Calculated properties

NbRuIrMo (Pmmm) | vdW-DF-C09 | E_form: -0.24 eV atom⁻¹
LaNi (R-3m) | HSE06 | minimum optical phonon frequency ω_min at the Γ point (imaginary modes negative): 26.50 cm-1
Ti3IrGa5 (P-62m) | PBEsol | near-Fermi-level density of states (DOS, window half-width ≈ 0.2 eV): 0.689 states/eV per atom | polycrystalline shear modulus in the Voigt-Reuss-Hill approximation: 63.64 GPa | isotropic Young's modulus in the Voigt–Reuss–Hill (VRH) scheme: 165.4 GPa | C11: 198.7 GPa | C12: 91.46 GPa | C13: 113.3 GPa
PdAuIn4 (P4/mmm) | HSEsol+SOC | near-Fermi-level density of states (DOS, window half-width ≈ 0.2 eV): 0.291 states/eV per atom
Zn2AsBr (I-42d) | r2SCAN+rVV10 | harmonic average of the effective mass of holes over crystal directions: 0.698 mₑ
Cu2AlGaS4 (I-4) | PET-OMAD-S (machine-learned potential) | mean atomic volume: 18.2 Å^3/atom
SrTlSCl (R3m) | r2SCAN+rVV10 | mean atomic volume: 30.3 Å^3/atom
Mo3C2 (C2/m) | r²SCAN | mean atomic volume: 11.6 Å^3/atom
Co2PdPt5 (I4/mmm), -1.2% uniaxial strain along [001] | r²SCAN | mean atomic volume: 14.4 Å^3/atom
InGa3As3N (Pm) | PBEsol | E_form: -0.21 eV atom⁻¹
Na2CuAsS4 (I-42m) | r²SCAN (remark: without LO-TO splitting) | highest optical phonon frequency at Γ: 379 cm-1
L21 ScCu2In, +1% biaxial strain in the (001) plane | r²SCAN | near-Fermi-level density of states (DOS, window half-width ≈ 0.2 eV): 0.352 states/eV per atom | average electron speed at the Fermi level: 6.197 10⁵ m/s | E_strain: 1.433 meV/atom | average in-plane stress (tensile positive): 1.347 GPa